Simulation summary

oxygen vacancy (V_O) close to the interface between amorphous Al2O3 and amorphous InGa3Zn2O8, interface 2, depth 2.8 Å into a-InGa3Zn2O8, CN(Ga) = 3, CN(Zn) = 1 / DFT-HSE06 (remark: one site in one model; one charge is only metastable; the glass itself may hold the carrier; a lower structure may be missing; this method missed its lab check) / transition level above valence band of amorphous InGa3Zn2O8 (+2/0) 3.24 eV / transition level below conduction band of amorphous InGa3Zn2O8 (+2/0) -0.38 eV / transition level above valence band of amorphous Al2O3 (+2/0) 2.85 eV / transition level below conduction band of amorphous Al2O3 (+2/0) 2.58 eV
N_O-H complex near the a-HfO2/a-InGa3Zn2O8 interface, at a depth of 6.4 Å in amorphous InGa3Zn2O8 from interface 1 / DFT-r2SCAN (remark: one site in one model; a metastable level in HSE06; the passivant doesn't stay bonded at the defect; its depth differs with its charge; the same calculation in HSE06 missed its lab check) / transition level above valence band of amorphous InGa3Zn2O8 (+1/0) 0.14 eV